{"formula": "fluorinated β-Ga2O3(010), with 2.9 terminal F and 8.7 bridging F per nm²", "case": "surface F atom (bonded to 2 Ga; 0.2 Å below the surface's top heavy atom; one of 4 alike)", "xc": "r2SCAN on r2SCAN+rVV10 geometries", "remark": "the surface is metastable, as it has a lower form", "Bader charge of F (ground state) [e]": -0.72, "Bader charge of F (with the core hole, counting its charge) [e]": 0.00}